DFT results

Q: What does harmonic transition-state theory on optB88-vdW//rev-vdW-DF2 give for Si-Si bond scission in adsorbed Si2 to give 2 Si* on Mo(110) (remark: the same calculation in rev-vdW-DF2 missed its lab check on barriers; the saddle is mainly another motion than the bond's breaking)?
A: The log10 of the forward rate constant in s⁻¹ (200 °C) is 5.7, the log10 of the forward rate constant in s⁻¹ (300 °C) is 6.9, the log10 of the forward rate constant in s⁻¹ (400 °C) is 7.8 and the log10 of the backward rate constant in s⁻¹ (300 °C, per site at unit coverages) is 7.2.

Task: estimate the harmonic transition-state theory on RPBE//rev-vdW-DF2 result for the reaction N2H4* + F* → NH2NH* + HF* on Ir(111) precovered with 11.6 F per nm² (1.03 nm² cell) (remark: a lower minimum lies just before the saddle; may be too fast, as any rise to the separated fragments isn't counted).
Answer: log10 of the forward rate constant in s⁻¹ (200 °C, per site at unit coverages) 6.6, log10 of the forward rate constant in s⁻¹ (300 °C, per site at unit coverages) 7.8 and log10 of the forward rate constant in s⁻¹ (400 °C, per site at unit coverages) 8.6

Task: estimate the harmonic transition-state theory on RPBE//rev-vdW-DF2 result for the reaction Rh(CH2CHCH2)(CO)2* + O* → Rh(CO)2* + CH2CH(CH2)O* on Rh(211) (remark: a lower path, on which other bonds change too, may exist).
Answer: log10 of the forward rate constant in s⁻¹ (200 °C, per site at unit coverages) -16.3, log10 of the forward rate constant in s⁻¹ (300 °C, per site at unit coverages) -11.3, log10 of the forward rate constant in s⁻¹ (400 °C, per site at unit coverages) -7.8 and log10 of the backward rate constant in s⁻¹ (300 °C, per site at unit coverages) -0.8

Task: estimate the harmonic transition-state theory on optB88-vdW//rev-vdW-DF2 result for CHCCC* → CCCC* + H* on Ru(10-15) (remark: the same calculation in rev-vdW-DF2 missed its lab check on barriers).
Answer: log10 of the forward rate constant in s⁻¹ (200 °C) 6.2, log10 of the forward rate constant in s⁻¹ (300 °C) 7.4, log10 of the forward rate constant in s⁻¹ (400 °C) 8.2 and log10 of the backward rate constant in s⁻¹ (300 °C, per site at unit coverages) 6.2